First-principles data

Formula  Symmetry  System  Method  Remark  Result
short-circuited SrNbO3/PbZr0.5Ti0.5O3/SrNbO3 (001) capacitor with a tetragonal P4mm film and SrO-terminated electrodes  -  17 cation planes thick, ending in (Zr,Ti)O2, ordered alloy, cubic perovskite SrNbO3 strained to fit the film, abrupt single-domain model  PBEsol on r²SCAN+rVV10 geometries  the same calculation in HSE06 missed its lab check; sensitive to the k-mesh; carriers spilled into the film in r2SCAN+rVV10, so barriers and fields reflect a pinned band edge, not the interface  electron barrier (interface that the polarization points away from) 0.34 eV; electron barrier (interface that the polarization points toward) -0.43 eV; hole barrier (interface that the polarization points away from) 2.06 eV; hole barrier (interface that the polarization points toward) 2.83 eV
bare NiSi(010), in the setting Pnma, whose b is the shortest axis  -  Ga atom (in CH3Ga; bonded to C, and to 2 Ni and 2 Si of the surface) of reacted GaMe3 (split into CH3Ga (on Ni and Si) and 2 × CH3 (on Si)), coverage 0.89 per nm²  r²SCAN on r²SCAN+rVV10 geometries  the thin slab distorts; the surface is metastable, as it has a lower form; other products may be lower  Bader charge of Ga (ground state) 0.64 e; Bader charge of Ga (with the core hole, counting its charge) 0.45 e; adsorbate's gain of Bader electrons with the core hole (which overstates the charge transfer) 1.15
(31-40) 180° domain wall in wurtzite GaP  -  an IDB* broken by a kink at every 3.5 cells, which steps forward by shifting these kinks along  r²SCAN+rVV10  -  mean bond length of Ga (inside a domain) 2.354 Å; mean bond length of Ga (at the wall) 2.349 Å; mean bond length of Ga (at the moving wall's transition state) 2.346 Å
HfO2, tetragonal, S.G. P42/nmc, cation sites 6.25% La and 3.12% Mo  -  stress-free, Hf29La2MoO64 SQS supercell, one configuration  hybrid DFT (HSE06)  not checked against measurements; the tetragonal cell is distorted, and is tetragonal only on average  theoretical band gap (counting any defect levels) 4.07 eV
amorphous HfO2 with 6.7 OH per nm²  -  bis(cyclopentadienyl)dimethylhafnium adsorbed on a full inhibitor layer of acetylacetone (enol) (bound by Hacac + OH* → C5H7O2* + H2O; 3.3 per nm²), 1.19 nm² cell  optB88-vdW//r²SCAN+rVV10  not checked against measurements; one patch of a glass that a learned potential made  molecular adsorption energy (negative if bound) -0.85 eV
LaNiP (lanthanum nickel phosphide)  P63/mmc, no. 194  r2SCAN-optimized geometry  HSE06 + Boltzmann transport with a constant relaxation time  the same calculation in r2SCAN missed its lab check on Hall coefficients for a constant mean free path; so anisotropic that a polycrystal's value can lie far from the mean  ordinary weak-field Hall coefficient at 295 K (negative if electron-like) (field along a) 11.1 ×10⁻¹⁰ m³/C; ordinary weak-field Hall coefficient at 295 K (negative if electron-like) (field along c) 24.1 ×10⁻¹⁰ m³/C; ordinary weak-field Hall coefficient at 295 K (negative if electron-like) (averaged over directions) 15.5 ×10⁻¹⁰ m³/C
the gas-phase reaction Sn(NiPr2)4 → SnH(NiPr2)3 + iPrN=CMe2  -  -  transition-state theory on ωB97M-V//PBE0-D3(BJ)  not checked against measurements  log10 of the high-pressure rate constant in s⁻¹ (200 °C) -14.3; log10 of the high-pressure rate constant in s⁻¹ (300 °C) -9.4; log10 of the high-pressure rate constant in s⁻¹ (400 °C) -6.0
the reaction TiNI2* → TiNI* + I* on N/Ti-terminated TiN(100)  -  -  harmonic transition-state theory on rev-vdW-DF2  this method missed its lab check on barriers; the saddle has no imaginary mode on a rigid slab  log10 of the forward rate constant in s⁻¹ (200 °C) -1.4; log10 of the forward rate constant in s⁻¹ (300 °C) 1.0; log10 of the forward rate constant in s⁻¹ (400 °C) 2.7; log10 of the backward rate constant in s⁻¹ (300 °C, per site at unit coverages) 9.4
gaseous InCl2(OCH2CF3)⁺  -  doublet, cation of: dichloro(2,2,2-trifluoroethoxo)indium  ωB97X-D3(BJ)  -  Hirshfeld charge on the In atom 0.78 e; Hirshfeld charge on each Cl atom -0.10 e; Hirshfeld charge on the 2,2,2-trifluoroethoxo ligand 0.42 e; Hirshfeld spin population on the In atom 0.01; Hirshfeld spin population on each Cl atom 0.01; Hirshfeld spin population on the 2,2,2-trifluoroethoxo ligand 0.98
Si–N bond rupture upon HF attack on the silicon nitride model compound Si(NH2)F2-NHSiH3 in aqueous media  -  associative attack at 1 molar etchant, with 3 more water molecules included explicitly  ωB97M-V/C-PCM//B3LYP-D4  this method missed its lab check; the change with temperature is unreliable; ωB97M-V's Si-N barriers are far below those from measured etch rates  log10 of the Eyring rate per bond in s⁻¹ (80 °C, 1 mol/L of etchant) 5.0
amorphous Si52N56H16 (a model of Si-rich SiN:H at 13 at.% H concentration)  -  reaction Si-N + H2O → Si-OH + H-N of one molecule with one Si-N bond, at one 1.73 Å bond picked as typical, with the attacked Si bonded to 1 H, 2 N and 1 Si, and the leaving N to 3 Si at angles of 108° and 127° to the bond  r²SCAN+rVV10  barely checked against measurements; the glass is a bond-switching model; other bonds change too; probably about 0.2 eV too low, to judge by coupled cluster on molecules; includes the molecule's move from another atom, where it may react more easily; the attacked bond doesn't fully break  activation barrier (from the molecule's lowest state beside the bond) 1.93 eV
the gas-phase ion-pair formation e⁻ + CH2(SiH3)2 → SiH3CH2SiH2⁺ (rearranged) + H⁻ + e⁻  -  parent molecule: 1,3-disilapropane  PBE0-D3(BJ)//ωB97X-D3(BJ)  not checked against measurements  thermochemical threshold energy at 0 K 9.74 eV
Ba2Pd5Ge4 (barium palladium germanide)  Cmce, no. 64  at the r2SCAN equilibrium geometry, lattice constants ordered c < a < b  r²SCAN with spin–orbit coupling  -  ballistic conductance per area (across the (111) plane) 0.289 ×10¹⁵ S/m²
the aqueous conversion of [RuO2F2(H2O)2] (octahedral, triplet) to [RuOF2(OH)2(H2O)] (octahedral, singlet)  -  balanced by liquid water  ωB97M-V/SMD//B3LYP-D4 with 12 explicit outer waters and a learned potential's vibrations  not checked against measurements; unsure by about 10 kJ/mol  standard Gibbs energy change at 25 °C 52.0 kJ/mol
ScCu2Si2 (scandium copper silicide)  I4/mmm, no. 139  -  r²SCAN with spin–orbit coupling  not checked against measurements  ballistic conductance per area (across the (001) plane) 0.387 ×10¹⁵ S/m²; ballistic conductance per area (across the (100) plane) 0.415 ×10¹⁵ S/m²; ballistic conductance per area (across the (110) plane) 0.400 ×10¹⁵ S/m²; ballistic conductance per area (across the (101) plane) 0.415 ×10¹⁵ S/m²; ballistic conductance per area (across the (111) plane) 0.399 ×10¹⁵ S/m²; ballistic conductance per area (mean over all planes) 0.407 ×10¹⁵ S/m²
wurtzite GaN  -  Ti replacing Ga (TiGa), charge 0, spin 1/2, about Cs symmetry, nucleus: Ti with 4 N at 1.99 to 2.04 Å, part of the defect and with the most spin  hybrid DFT (HSE06)  transition-metal guests' couplings missed their lab check; the orbital term is left out, and may be large  axial ⁴⁷Ti hyperfine coupling b (A∥ = a + 2b) 16.3 MHz